* the reaction Al(CH3CH(CH2)CH3)* + H* → Al* + CH3CH(CH3)CH3* on Al/Cu-terminated η2-CuAl(001) (axes b < c < a): harmonic transition-state theory on r²SCAN+rVV10//rev-vdW-DF2 (remark: the same calculation in rev-vdW-DF2 missed its lab check on barriers) common logarithm of the rate constant of the back reaction in s⁻¹ per site, at 300 °C and unit coverages 0.4
* the aqueous cleavage of the Ti-N bond of Ti(NH2)3-NHTi(NH2)3 (a cluster model of a nitrogen-rich nitride of Ti) by HF with H3O⁺, 3 further explicit waters, etchant at 1 mol/L, its parts already together, a path on which the metal first binds the new group: ωB97M-V/SMD//B3LYP-D4 (remark: this method missed its lab check; the change with temperature is unreliable; the metal has fewer neighbors than in many solids, so may react far more easily than its film; the metal may hold too few waters; ωB97M-V's barriers on metals are below measured ones; forms with a further bridge, which can be much lower, were left out) Gibbs free energy barrier at 80 °C (largest rise from the reactants or any preceding minimum) 50.9 kJ/mol, log10 of the Eyring rate constant per bond (s⁻¹) at 80 °C and 1 M preassociated etchant 5.3
* product complex of the gas-phase abstraction Ir(Me-amd)(CO)2 + NH2 → Ir(CH3NC(CH3)NCH2)(CO)2 + NH3, doublet; Me-amd: N,N'-dimethylacetamidinate: PBE0-D3(BJ)//ωB97X-D3(BJ) (remark: not checked against measurements) H_rel (298 K, separated reactants as zero) -112.7 kJ/mol
* (110) face of silicon capped with chlorine atoms, neutral Pb atom on Si's site, 1.25 nm² cell: HSE06-D3(BJ)//r²SCAN+rVV10 (remark: r2SCAN+rVV10 missed its lab check; includes the strain of a crowded layer) segregation energy from the 6th layer to the outermost layer, negative when segregation is favoured 0.42 eV, E(layer 2) − E(layer 6) -0.02 eV, subsurface segregation energy from layer 6 to layer 3, negative if favored -0.04 eV, segregation energy from the sixth to the fourth atomic layer, negative if favourable -0.04 eV
* adsorbate-free Ge(100) reconstructed p(2×2) with buckled dimers, reaction H2 → H* + H* (dissociative adsorption), 1.28 nm² cell: rev-vdW-DF2//r²SCAN+rVV10 (remark: not checked against measurements) adsorption energy of the reactant before it reacts (negative values mean binding) -0.05 eV, energy change on going from the separated reactants to the product -0.66 eV, product energy referenced to the separated reactants, at the energetically preferred site found -0.83 eV
* polar-oriented GaN with SiO2 overlayers, Si atom (bonded to 1 H at 1.48 Å and 3 O at 1.62 to 1.63 Å; 2.6 Å from the defect's centre; 2.3 Å into the amorphous SiO2 from the interface at the Ga face (0001) of GaN) at an O vacancy (charge +2; 2.5 Å into the amorphous SiO2 from the interface at the Ga face (0001) of GaN) in a stack: r²SCAN ΔSCF on HSE06 geometries (remark: atoms' shifts narrowly missed their lab check; one small model of the interface; a bond of the stack has broken; this charge may be bound only by the small cell; the frozen core made Si's shifts 12% too large in test molecules) Si 2p core-level shift relative to the same atom in the defect-free structure 0.31 eV
* zinc-blende ZnS(110) with 1 ML of H2S (one per surface Zn), one-third dissociated into SH and H, band of the bend of SH bonded to Hf and Zn (the 2nd highest in wavenumber of 4 such; one mode per cell) at the reacting site after the step S-H* + HfCl4 → S-HfCl3* + HCl, 1.2 nm² cell: r²SCAN+rVV10 (remark: the product may have lower forms) harmonic frequency 618 1/cm, harmonic wavenumber after deuteration (H → D) 453 1/cm
* gas-phase protonolysis TS for WO(CH3O)Cl3 + CH3OH → WO(CH3O)2Cl2 + HCl, singlet path: ωB97X-D3(BJ) imaginary-mode wavenumber (magnitude) 725 1/cm, net charge of the first reactant fragment from Hirshfeld population analysis -0.09 e
* oxidative attack of Br2 on the In–As bond of the In(OH)2(H2O)–AsH2 cluster model of InAs in water, 3 further explicit waters, etchant at 1 mol/L, multistep oxidation: ωB97M-V/SMD//B3LYP-D4 (remark: this method missed its lab check; the change with temperature is unreliable; rough, as its top isn't a saddle; the metal has fewer neighbors than in many solids, so may react far more easily than its film; the metal may hold too few waters; ωB97M-V's barriers on metals are below measured ones) Gibbs free energy barrier at 80 °C (largest rise from the reactants or any preceding minimum) 16.7 kJ/mol, common logarithm of the transition-state theory (TST) rate per bond per second in 1 molar etchant at 80 °C 10.4
* Aurivillius-phase SrBi2Ta2O9 (Cmc21), Fe on Ta's site: HSE (remark: this method missed its lab check) highest stable charge q 3 e, minimum stable charge state -3 e
* YAG (Y3Al5O12) (Ia-3d), Li_Al center, on the 24d site with 4 O neighbours at a mean 1.77 Å: HSE (remark: a further charge may be stable) highest stable charge q 3 e, minimum stable charge state -2 e
* initially bare TiN(100), then modified (added O: 8.4 per nm²), recoil ejection of N from the surface, kick along the outward normal to the N atom, which has 3 N-Ti bonds to the surface and lies 2.26 Å below the highest atom, 0.71 nm² cell at 0 K, one trajectory after a recoil of 10.14 eV: r²SCAN molecular dynamics change in potential energy ΔU at t = 4.65 fs 1.23 eV, change in potential energy ΔU at t = 9.81 fs 3.46 eV, change in potential energy ΔU at t = 14.86 fs 4.88 eV, change in potential energy ΔU at t = 23.07 fs 5.82 eV, change in potential energy ΔU at t = 32.5 fs 6.50 eV, change in potential energy ΔU at t = 52.29 fs 7.73 eV